crystal, space group, method, volume [Å³/atom]
Pt2 Sb1 Sn1, P-6m2, r2SCAN, 20.5